Simulation summary

We ran DFT-LDA on TiCo2Hg (Fm-3m) (remark: doubtful) and found that its electronic DOS in a window of about ±0.2 eV centered on the Fermi energy is 0.355 states/eV per atom.

When a sheet of ordered InTe0.5Se0.5 is calculated with DFT-LDA (remark: doubtful), the CBM depth below vacuum is 4.35 eV.